crystal	space group	case	functional	remark	result
amorphous indium gallium zinc oxide (In:Ga:Zn = 1:1:4 in atomic ratio) with interstitial hydrogen	-	structure 5, 156 atoms per cell	DFT-HSE06	a learned potential made the glass; not checked against measurements; the RPA puts such levels lower in energy	depth of the (+1/-1) level below the conduction band edge with each charge state at its most stable site and only the hydride counted at -1 -0.79 eV; CTL (+1/-1) depth from the CBM, most stable site at each charge -0.55 eV
IGZO	P2/m	nearest-neighbor H(i)–v(Ga) pair, Ga and Zn ordered in rows, charge -2, atom: O with 1 H at 0.99 Å, 2 Zn at 2.01 Å and 1 Ga at 2.14 Å, 1.0 Å from the defect	DFT-r2SCAN	-	ground-state partial charge on oxygen from Bader analysis -1.32 e; O Bader charge variation ΔQ with respect to the perfect lattice -0.02 e
gas-phase reaction Zn(C2H5)(acac) → ZnH(acac) + C2H4	-	acac: acetylacetonate	CCSD(T)//PBE0-D3(BJ)	the same calculation in ωB97M-V missed its lab check	enthalpy of reaction at 298 K 99.6 kJ mol⁻¹
diamond-cubic Ge	Fd-3m	interstitial H, charge +1, no free-carrier scattering	HSE06 (partly with r2SCAN force constants) + T-matrix and Boltzmann transport	the same calculation in r2SCAN missed its lab check on dopants that give free carriers; rough, as an atom is too loosely held to be harmonic	κ_lat(300 K) at a defect concentration of 1×10¹⁷ cm⁻³ 66.5 W m⁻¹ K⁻¹; κ_lat(300 K) at a defect concentration of 1×10¹⁸ cm⁻³ 66.3 W m⁻¹ K⁻¹; lattice thermal conductivity (LTC) with 1 × 10^19 defects/cm^3 at room temperature 64.8 W m⁻¹ K⁻¹; lattice thermal conductivity at room temperature for a defect concentration of 1 × 10²⁰ cm⁻³ 56.9 W m⁻¹ K⁻¹; κL at room temperature with 1 × 10²¹ defects/cm³ 38.3 W m⁻¹ K⁻¹
Mo(110) (clean surface)	-	reaction HfCl4 → HfCl3* + Cl* at a full inhibitor layer of butanal (bound by butanal → C4H7O* + ½ H2; 5.9 per nm²), 1.54 nm² surface unit cell	r2SCAN+rVV10	not checked against measurements; includes a rearrangement of the surface; the top may be a constrained point on the way into the layer	apparent activation energy relative to the separated reactants 0.22 eV; TS energy on the inhibited surface relative to that on the uninhibited surface, each at its best site 3.40 eV
polar orthorhombic ZrO2 (space group Pca2_1) with 3.12% of the cations replaced by Ta and 1.56% of the anions replaced by N	-	0 GPa, Zr31TaO63N quasirandom supercell, single configuration, single domain, 1-axis on the long axis, 3-axis on the polarization vector as defined from cubic fluorite	DFT (LDA)	not checked against measurements	piezoelectric modulus d33 -3.2 pm/V; piezoelectric modulus d31 -1.0 pm/V; piezoelectric modulus d32 -2.9 pm/V; piezoelectric modulus d15 -2.3 pm/V; piezoelectric modulus d24 9.1 pm/V; effective piezoelectric coefficient d33,f of a clamped film along c -4.51 pm/V
the gas-phase reaction InMe2 → InMe + Me	-	-	ωB97M-V//PBE0-D3(BJ)	not checked against measurements	enthalpy of bond dissociation at 298 K 112.3 kJ mol⁻¹; Gibbs free energy of reaction at 298 K and 1 bar 78 kJ mol⁻¹; Gibbs free energy of reaction at 500 K and 1 bar 53 kJ mol⁻¹; Gibbs free energy of reaction at 700 K and 1 bar 27 kJ mol⁻¹
NH2/NH-terminated amorphous Si3N4 (4.3 NH2/nm², 4.3 NH/nm²)	-	reaction N-H* + Hf(MeCp)2Me(OMe) → N-Hf(MeCp)2Me* + MeOH (Hf(MeCp)2Me(OMe) = methoxo(methyl)bis(methylcyclopentadienyl)hafnium) at a full inhibitor layer of butanal (bound by butanal → C4H8O*; 0.9 per nm²), 1.16 nm² supercell, gas pressure 10 Pa	transition-state theory on HSE06-D3(BJ)//r2SCAN+rVV10	not checked against measurements; its edge-sharing tetrahedra may be unusually reactive; one patch of a glass that a learned potential made; the slab has a lower form; with estimated vibrations	log10 of the net turnover frequency in s⁻¹ at 150 °C, neglecting competing reactions -4.0; log10 of the net turnover frequency in s⁻¹ at 250 °C, neglecting competing reactions -4.1; log10 of the net turnover frequency in s⁻¹ at 350 °C, neglecting competing reactions -4.1
gaseous BH3(PH3)	-	name: trihydrido(phosphine)boron	B2GP-PLYP-D3(BJ)//ωB97X-D3(BJ)	not checked against measurements; the ion is at best metastable	vertical detachment energy of the anion (weakly bound fragments) 2.53 eV
In-Ga-Zn oxide (amorphous, 3:1:1 metal atomic ratio)	-	O atom (neighbours Zn at 1.91 Å (which has 4 O), In at 2.10 Å (6 O), In at 2.14 Å (5 O); 2.8 Å from the defect) at interstitial H (charge -1; as H on metal; nearest metals Zn at 1.7 Å, In at 1.9 Å, Zn at 2.3 Å, In at 2.7 Å and In at 3.3 Å)	r2SCAN ΔSCF	not checked against measurements; a learned potential made the glass; usually not the lowest form at this charge; includes a lasting rearrangement of the glass; without the cell's charged background, about 0.2 eV higher per unit of positive charge	O 1s core-level shift (CLS) from the mean O binding energy in the pristine film -0.81 eV
C dangling bond (three Si back bonds) near the interface of SiO2 with the polar faces of 4H-SiC	-	0.8 Å into the 4H-SiC from interface 2, the C face, (000-1), of 4H-SiC against SiO2, total charge 0, reaction: C• + H2 → C-H + H	r2SCAN + harmonic transition-state theory	one path at one site in one model; the H2 is bound to the site; the released atom ends up bonded, not free; only H's modes are counted, with one too many at the saddle; no tunnelling; the same calculation in HSE06 missed its lab check	hydrogen/deuterium rate ratio of the back reaction at 125 °C 3.9; hydrogen/deuterium rate ratio of the back reaction at 400 °C 1.9
α-PbO2-type TiO2 with 1 C for Ti in 8 formula units	-	stress-free	r2SCAN+rVV10	this method missed its lab check; these methods wrongly put other TiO2 phases below rutile; the α-PbO2-type cell's phonons weren't tested	total energy with respect to the rutile phase 24.3 meV per formula unit
LuRu3B2	P6/mmm	r2SCAN-relaxed structure	HSE06 + Boltzmann transport with a constant mean free path	the same calculation in r2SCAN missed its lab check	ordinary RH at 295 K (H ∥ a, low-field limit, negative if electron-like) 0.943 ×10⁻¹⁰ m³/C; low-field ordinary Hall coeff. (295 K, B ∥ c, n-type negative) 2.16 ×10⁻¹⁰ m³/C; low-field ordinary Hall constant at 295 K, averaged over field directions (positive if hole-like) 1.35 ×10⁻¹⁰ m³/C
amorphous Ga-Zn-O with Ga:Zn = 2:1	-	O atom (bonded to 2 Ga and 1 Zn; 2.75 Å from the defect) (the lower in coupling of 2 such) at interstitial H (charge -1; as H on metal; nearest metals Ga at 1.6 Å, Zn at 1.8 Å, Ga at 2.9 Å, Ga at 3.2 Å and Zn at 3.2 Å)	LAK on r2SCAN geometries	such values missed their lab check; a learned potential made the glass; usually not the lowest form at this charge; includes a lasting rearrangement of the glass	C_Q (e²qQ/h) of ¹⁷O 4.06 MHz
5-atom tantalum nucleus on the clean TaC(100) surface	-	lowest-energy flat-lying configuration	r2SCAN+rVV10	-	shortest Ta-Ta distance in the cluster 2.61 Å; shortest bond length to surface C 2.01 Å; net Bader charge of the cluster 1.58 e; total Hirshfeld spin moment of the cluster 2.1 Bohr magnetons; cluster/support interaction energy with the isolated cluster kept at its adsorbed geometry (positive for attraction) 19.94 eV
quartz (silica)	P3221	Pt(i), total magnetic moment 1 μB for q = -1 and 0 μB for q = -2, metastable configuration at q = -2	DFT-HSE06	one charge is never the lowest (negative U)	mass-weighted displacement ΔQ between charge states -1 and -2 5.95 amu^½ Å; largest shift in atomic position between the relaxed -1 and -2 charge states 0.33 Å
one nickel atom on an unsupported, defect-free monolayer of GaS	-	in its adsorbed configuration	r2SCAN+rVV10	-	atoms-in-molecules (AIM) charge on Ni 0.16 e; Hirshfeld spin moment of Ni 0.00 Bohr magnetons; total spin moment M_tot 0 Bohr magnetons; nearest-neighbor Ni–S distance 2.19 Å; nearest-neighbor Ni–Ga distance 2.35 Å
In-Ga-Zn oxide (amorphous, 1:3:6 metal atomic ratio)	-	Ga atom (neighbours O at 1.80, 1.83, 1.86 and 1.93 Å; nearest metal Zn at 3.02 Å; 3.93 Å from the defect) at an O vacancy (charge +1; the missing O was bonded to 1 Ga and 3 Zn; nearest metals Zn at 1.7 Å, Zn at 1.7 Å, Zn at 2.5 Å, Ga at 2.8 Å and Zn at 3.1 Å)	LAK on r2SCAN geometries	a learned potential made the glass; this form is never the stable one in HSE06	site-projected s spin magnetisation (PAW sphere) 0.002 electrons; p spin population ρp inside the atom's PAW sphere 0.002 electrons; d-orbital spin population in the atom's PAW sphere 0.001 electrons
ZrO2(-111) (monoclinic, fluorinated surface, 18.0 F/nm²)	-	reaction Zr* + 4 F* + H2(g) → Zr vacancy + ZrHF3(g) + HF(g) at a top Zr atom (originally bonded to already come out onto the surface, 6.4 Å from its site, and has 6 F), on a reconstructed surface, cell area 1.33 nm²	ωB97M-V//r2SCAN+rVV10	r2SCAN+rVV10 missed its lab check on which materials etch; the surface has many rebuilt forms, and lower ones may exist; the surface is metastable, as it has a lower form	ΔE_rxn per atom removed (overall reaction) 4.65 eV
gas-phase ion-pair dissociation e⁻ + IrFCl → IrF⁺ + Cl⁻ + e⁻	-	-	r2SCAN-D4//ωB97X-D3(BJ)	not checked against measurements	thermochemical onset at 0 K 10.19 eV
AgAuTe4	P2/c	r2SCAN structure, axes b < a < c	LAK + Boltzmann transport with a constant mean free path	not checked against measurements; without dispersion, so weakly bound layers or chains may lie too far apart; its Fermi surface is small, so slight doping could change this greatly; it has a gap, or nearly one, in some functional, so may be no metal	transverse orbital magnetoresistance Δρ/ρ at Bλ = 100 T nm (averaged over three axes) 9.3 %; transverse orbital magnetoresistance Δρ/ρ at Bλ = 1000 T nm (averaged over three axes) 500 %; orbital Δρ/ρ (B ∥ I, three-axis average, Bℓ = 100 T nm) 1.3 %; orbital Δρ/ρ (B ∥ I, three-axis average, Bℓ = 1000 T nm) 9.7 %
Ru2B3	P63/mmc	r2SCAN-relaxed structure	r2SCAN with spin–orbit coupling	-	mean Fermi velocity vF 7.20 ×10⁵ m/s
*SiH2N(C(CH3)(NCH3))(CH3) dissociation to *Me-amd + *SiH2 on the Si termination of IrSi(011) (unit cell with b < a < c)	-	Me-amd: N,N'-dimethylacetamidinate	harmonic transition-state theory on RPBE//rev-vdW-DF2	-	lg(k_fwd/s⁻¹) at 200 °C 3.5; lg(k_fwd/s⁻¹) at 300 °C 5.1; lg(k_fwd/s⁻¹) at 400 °C 6.2; log10 kb (s⁻¹ per site, unit coverages) at 300 °C 2.7
ordered Hf0.5Zr0.5O2	Pc	nearest-neighbor v(O)–F(O) pair, chemically ordered alloy, most stable configuration at every charge state	DFT-r2SCAN	the supercell may bias an open shell's anisotropy; not checked against measurements	lowest principal elastic dipole moment at charge 0 (positive sign: defect expands the lattice) -3.8 eV; second-largest principal component of the elastic dipole tensor for charge state 0 (positive if the defect expands the lattice) 0.2 eV; largest eigenvalue of the defect force-dipole tensor at charge 0 (positive when the defect expands the lattice) 4.0 eV
O2(ads) on CH2CHCH2-precovered Ir(111) with a CH2CHCH2 areal density of 1.9 × 10^14 cm⁻²	-	1.03 nm² surface supercell	rev-vdW-DF2	-	shortest O-Ir distance (adsorbate O, surface Ir) 1.98 Å; O–O bond length in the adsorbate 1.44 Å
short-circuited RuO2(100)/ZrO2(001)/RuO2(100) capacitor with a polar Pca2_1 film and O-terminated electrodes	-	8 cation planes thick, rutile RuO2 strained to fit the film, abrupt single-domain model, polarization counted from cubic fluorite, polarity named as it started	PBEsol with a finer k-mesh on r2SCAN+rVV10 geometries	the same calculation in HSE06 missed its lab check; the film's middle turned into the tetragonal phase; an electrode reconstructed; sensitive to spin	n-type Schottky barrier with polarisation pointing away from the interface 2.32 eV; electron barrier Φe at the interface with positive bound polarization charge 2.39 eV; hole injection barrier at the electrode from which the polarization points away 1.74 eV; p-type SBH (polarization into the interface) 1.67 eV
gaseous Mo(CO)2(N2)	-	name: dicarbonyl(dinitrogen)molybdenum	PBE0-D3(BJ)//ωB97X-D3(BJ)	-	VIE 7.81 eV
monoclinic (P21/c) ZrO2 with Al on 6.25% of the cation sites and F on 3.12% of the anion sites	-	stress-free, one quasi-random Zr30Al2O62F2 cell	DFT-HSE06	not checked against measurements	theoretical bandgap (counting any defect levels) 5.35 eV
4H-SiC	P63mc	interstitial Ni, 4H polytype, neutral	DFT-r2SCAN	-	4th to 6th shortest Ni–Si interatomic distance 2.26 Å; Ni–Si stretching force constant for the 4th to 6th nearest Si atoms 4.4 eV/Å²
clean CoSi2(111) with the surface stacking sequence Si/Co/Si	-	C atom (bonded to H, 2 C and Zr; one of 5 alike) of intact adsorbed ZrCp(NMe2)3, adsorbed at a surface density of 0.91 × 10¹⁴ per cm²	RPBE ΔSCF on r2SCAN+rVV10 geometries	its lab check passed, but had no case like this; the hole is probably overscreened in this small cell; a charge-transfer final state, so the main line may lie higher	C 1s binding energy (referenced to the Fermi level, calibrated to one measured line) 284.99 eV
Ar + Hf system (two neutral atoms in free space)	-	head-on approach along the lowest potential curve found, at the stated c.m. energy	scalar-relativistic r2SCAN	not checked against measurements; lacks spin-orbit coupling, which matters here	closest-approach distance at 1 eV 2.331 Å; closest-approach distance at 3 eV 2.007 Å; closest-approach distance at 10 eV 1.687 Å; closest-approach distance at 30 eV 1.392 Å; closest-approach distance at 100 eV 1.083 Å
Si–Si bond rupture on H₂O attack in aqueous medium (silicon represented by the cluster Si(SiH3)2F–SiH3)	-	extra explicit H2O: 3, medium: pure water, mechanism: associative	r2SCAN-D4/SMD//B3LYP-D4	this method missed its lab check; the change with temperature is unreliable	log₁₀(k_TST/s⁻¹) per bond (pure H₂O, 80 °C) -2.8; log₁₀(k_TST/s⁻¹) per bond (pure H₂O, 160 °C) -1.3